At the HISS+SOC level, Al6Cu2RuW (#38) shows a density of states N(E) averaged over approximately EF ± 0.2 eV of 0.308 states/eV per atom.